Computed values

## MoS2 (P63/mmc), 2H polytype, in tension along [2-1-10], other stresses relaxed
r2SCAN+rVV10 results
distance between the Mo-S neighbours that the load stretches most (at 12.5% tensile strain): 2.478 Å
distance between the Mo-S neighbours that the load stretches most (at 15% tensile strain): 2.492 Å